Q: What does transition-state theory on rev-vdW-DF2//r2SCAN+rVV10 (no better than guessing on published processes) give for the initial uptake of MoF6 with no inhibitor on W(110), with half a layer of O in threefold hollows (2×1) versus amorphous Si3N4 with 4.3 NH2 and 4.3 NH per nm² (partial pressure of the precursor: 10 Pa) (remark: this method missed its lab check on sticking probabilities; first steps on ideal surfaces, not a film's selectivity; one patch of a glass that a learned potential made; the limits are for a further step that takes 1 s or no time; the slab has a lower form; this approach missed its lab check on selectivity)?
A: The lower limit of the decadic logarithm of the O-covered W/Si<sub>3</sub>N<sub>4</sub> uptake rate ratio at 250 °C is -3.6, the lower limit of the decadic logarithm of the O-covered W/Si<sub>3</sub>N<sub>4</sub> uptake rate ratio at 400 °C is -5.3, the lower limit of the decadic logarithm of the O-covered W/Si<sub>3</sub>N<sub>4</sub> uptake rate ratio at 550 °C is -6.4, the upper limit of log10 of the uptake rate on O-covered W over that on Si<sub>3</sub>N<sub>4</sub> at 250 °C is 2.2, the upper limit of log10 of the uptake rate on O-covered W over that on Si<sub>3</sub>N<sub>4</sub> at 400 °C is 2.9 and the upper limit of log10 of the uptake rate on O-covered W over that on Si<sub>3</sub>N<sub>4</sub> at 550 °C is 3.3.

Q: What does optB88-vdW//r2SCAN+rVV10 give for the reaction [C2H5S2]* + Ru(tmm)(CO)3 → [C2H5S2]Ru(tmm)(CO)2* + CO (Ru(tmm)(CO)3 = tricarbonyl(trimethylenemethane)ruthenium) at a full inhibitor layer of 1,2-ethanedithiol (bound by ethanedithiol + NH2* → C2H5S2* + NH3; 3.4 per nm²), less one molecule per cell, on a-Si<sub>3</sub>N<sub>4</sub> with 4.3 NH<sub>2</sub>/nm² and 4.3 NH/nm² (1.16 nm² supercell) (remark: not checked against measurements; an unconfirmed saddle; its edge-sharing tetrahedra may be unusually reactive; one patch of a glass that a learned potential made; the reference layer relaxed to a lower form; the slab has a lower form)?
A: The transition-state energy relative to the separated reactants is 0.93 eV.

Q: What does ωB97M-V//r2SCAN+rVV10 give for the reaction O-H* + Hf(NMe2)4 → O-Hf(NMe2)3* + HNMe2 (Hf(NMe2)4 = tetrakis(dimethylamido)hafnium) at a full inhibitor layer of butyl(dimethylamino)dimethylsilane (bound by SiMe2(nBu)(NMe2) + H* → SiC6H15* + C2H7N; 2.5 per nm²) on amorphous HfO2 with 6.7 OH per nm² (1.19 nm² cell) (remark: not checked against measurements; a surface atom is drawn up, over an unknown barrier; one patch of a glass that a learned potential made)?
A: The ΔE, separated reactants → adsorbed products is 0.97 eV.

Q: What does rev-vdW-DF2//r2SCAN+rVV10 give for HfCl4 adsorbed on a full inhibitor layer of (dimethylamino)trimethylsilane (bound by SiMe3(NMe2) → SiC5H14N* + ½ H2; 1.9 per nm²) on clean Cu(110) (1.08 nm² supercell) (remark: not checked against measurements)?
A: The molecular E<sub>ads</sub>, negative for exothermic adsorption is -0.78 eV.

Task: estimate the r2SCAN+rVV10 result for the reaction [C8H18O3P]H* + Hf(NMe2)4 → [C8H18O3P]Hf(NMe2)3* + HNMe2 (Hf(NMe2)4 = tetrakis(dimethylamido)hafnium) at a full inhibitor layer of octylphosphonic acid (bound by OctPO3H2 → PC8H18O3* + ½ H2; 5.7 per nm²) on clean Ru(0001) (1.57 nm² supercell) (remark: not checked against measurements; a lower path may exist; an inhibitor lifts off the surface, over an unknown barrier; from a constrained structure, not a true saddle).
Answer: transition-state energy relative to the separated reactants 8.79 eV and energy barrier with respect to the adsorbed state 9.35 eV

Task: estimate the rev-vdW-DF2//r2SCAN+rVV10 result for the reaction O-H* + Ru(PhEt)(Et-chd) → O-Ru(PhEt)(Et-chd·H)* (Ru(PhEt)(Et-chd) = (1-ethyl-1,4-cyclohexadiene)(ethylbenzene)ruthenium) on O-terminated TiN(111) with 1 ML O on the sites of the next N layer and H on 1/3 of the O atoms (0.93 nm² supercell) (remark: r2SCAN+rVV10 missed its lab check on barriers; a higher saddle may lie on the way).
Answer: transition-state energy relative to the separated reactants 0.53 eV

Q: What does r2SCAN+rVV10 give for the reaction [C4H9O3P]H* + MoO2Cl2 → [C4H9O3P]MoOCl2(OH)* at a full inhibitor layer of butylphosphonic acid (bound by BuPO3H2 → PC4H10O3* + H*; 2.8 per nm²) on wurtzite CoO(0001) with 5.7 bridging OH per nm² (a model of cobalt's native oxide) (1.40 nm² cell)?
A: The transition-state H-O distance of the reacting pairs, shorter of the two is 1.19 angstrom, the TS H···O distance, longer reacting contact is 1.20 angstrom and the Mo–O distance between the reacting atoms in the transition state is 2.05 angstrom.

Q: What does transition-state theory on r2SCAN+rVV10 give for the reaction CHO2* + H2 → HCOOH + H* at a full inhibitor layer of HCOOH (bound by HCOOH → CHO2* + ½ H2; 7.4 per nm²) on clean W(110) (10 Pa gas pressure, 1.48 nm² cell) (remark: this method missed its lab check on layers' densities and losses)?
A: The Arrhenius activation energy for product desorption into the gas phase at 250 °C is 1.10 eV, the log10 of the attempt frequency for desorption of the volatile product in s⁻¹ at 250 °C is 17.3 and the log10 k<sub>des</sub> (k<sub>des</sub> in s⁻¹) for the gaseous product at 250 °C is 6.8.